First-principles data

| Compound | Space group | Case | Method | Remark | Result |
|---|---|---|---|---|---|
| GaN, layered hexagonal, buckling suppressed by constraint, La dopant on 16.7% of cation sites | - | ε$_{xx}$ = ε$_{yy}$ = -1% referred to the wurtzite phase's (0001) plane, one SQS realization, Ga$_{40}$La$_8$N$_{48}$ | r2SCAN+rVV10 | not checked against measurements | lattice constant a 3.280 Å; lattice constant c 5.698 Å |
| W(110) surface carrying 21.2 adsorbed oxygen atoms per nm², with no termination before adsorption | - | removal of one surface atom as WO3(g), 0.85 nm^2 surface supercell | rev-vdW-DF2//r2SCAN+rVV10 | not checked against measurements; a rebuilt layer, which a real surface needn't reach; an upper bound; this coverage is unstable against its neighbours, or a lower structure was missed | removal energy (at the easiest site found, with any ligands taken from the surface) 5.17 eV |
| gaseous ZnEt(OSiH3)⁻ | - | doublet, anion of: ethyl(siloxo)zinc | ωB97X-D3(BJ) | - | zero-point energy 2.498 eV |
| amorphous HfO$_2$ surface bearing 6.7 OH groups per nm² | - | reaction [C2F3O2]* + HfCl4 → Cl* + [C2F3O2]HfCl3* at a full inhibitor layer of CF3COOH (bound by CF3COOH + OH* → C2O2F3* + H2O; 4.2 per nm²), less one molecule per cell,, simulation cell cross-section 1.19 nm² | ωB97M-V//r2SCAN+rVV10 | not checked against measurements; an unconfirmed saddle; one patch of a glass that a learned potential made | transition-state energy (relative to the separated reactants) -0.28 eV; activation barrier (from the adsorbed state) 0.60 eV |
| rhodium aluminide | Pm-3m | freestanding 0.77-nm-thick (111)-oriented thin film, 9-layer slab, Al-terminated on both sides | r2SCAN meta-GGA | this method missed its lab check on elements' work functions | work function 4.63 eV |
| amorphous InGaZnO$_4$ with a low mass density of 5.53 g cm⁻³ | - | O atom (bonded to 1 In, 2 Ga and 1 Zn; 3.66 Å from the defect) at an O vacancy (charge 0; the missing O was bonded to 1 Ga and 3 Zn; nearest metals Zn at 1.7 Å, Ga at 1.8 Å, Zn at 2.2 Å, Zn at 3.3 Å and Zn at 3.5 Å) | r2SCAN meta-GGA | such values missed their lab check; a learned potential made the glass | quadrupole coupling C_Q of ¹⁷O -2.71 MHz; field-gradient asymmetry η 0.45 |
| silicon | - | Zn-vacancy complex, spin magnetic moments of 1 and 2 μB in charge states -1 and -2, respectively, metastable in charge state -2 | r2SCAN meta-GGA | it has rearranged away from the named sites; the spin is unsure; the carrier changes its orbital on the way; one charge would lose its carrier to a band; such barriers missed their lab check, and real ones can be far lower | Marcus capture barrier (electron capture at charge -1) 0.06 eV |
| tetragonal (P42/nmc) ZrO2 with Al on 6.25% of the cation sites and compensating vacancies on 1.56% of the O sites | - | clamped to the polar phase's (111) plane at 0% biaxial strain, in its own lowest orientation, one quasi-random Zr30Al2O63 cell | r2SCAN+rVV10 | this method missed its lab check | energy relative to the polar Pca21 film 0.5 meV per formula unit |
| gallium arsenide | - | Zr-for-Ga substitution next to a missing Ga atom, in the lowest-energy configuration along its migration path | r2SCAN meta-GGA | a rival form or path lies close; this method missed its lab check | lowest principal value of the elastic dipole (positive if it expands the crystal) (charge -2, Fermi level at the valence band top) -7.0 eV; middle principal value of the elastic dipole (positive if it expands the crystal) (charge -2, Fermi level at the valence band top) -3.4 eV; highest principal value of the elastic dipole (positive if it expands the crystal) (charge -2, Fermi level at the valence band top) -1.4 eV |
| otherwise hydrogen-covered GaN (0001) face with a single Sc atom incorporated at the closest equivalent outermost-layer site not directly bonded to the reaction center | - | reaction NH3(g) + CH3* → NH2* + CH4(g) (exchange with a surface group; the molecule's H atom bonds to the surface group's C atom, and the rest of the molecule stays on the surface) at a surface Ga atom, θ(H) = 3/4, H adsorbed on a neighbouring Ga atom, in-plane cell area 1.05 nm² | r2SCAN+rVV10 | not checked against measurements; the surface rearranged as it relaxed | adsorption energy before reaction (negative if bound) -1.06 eV; reaction energy (from the separated reactants to the separated products) 0.22 eV; reaction energy (from the separated reactants to the adsorbed products, before desorption) 0.34 eV |
| In–As bond cleavage in In(OH)$_2$(H$_2$O)-AsH$_2$ (a cluster model of InAs) by OH⁻ in aqueous solution | - | reactants plus 3 explicit H2O, etchant conc. 1 M, hydrolysis route | r2SCAN-D4/SMD//B3LYP-D4 | this method missed its lab check; the metal has fewer neighbors than in many solids, so may react far more easily than its film; the metal may hold too few waters; ωB97M-V's barriers on metals are below measured ones | Gibbs energy barrier at 25 °C (largest rise from the reactants or any minimum reached first) 107.0 kJ/mol; log10 of the Eyring rate per bond in s⁻¹ (25 °C, 1 mol/L of etchant) -6.0 |
| wurtzite AlN alloyed with Yb at 4.17% of the cation sites | - | 0 GPa, Al$_{46}$Yb$_2$N$_{48}$ quasirandom supercell, single configuration, one polar domain | DFT (PBEsol) | the same calculation in r2SCAN+rVV10 missed its lab check | piezoelectric constant d33 7.1 pm/V; piezoelectric constant d31 -2.9 pm/V; piezoelectric constant d15 -3.3 pm/V; piezoelectric constant d33,f of a clamped film (along c) 5.06 pm/V |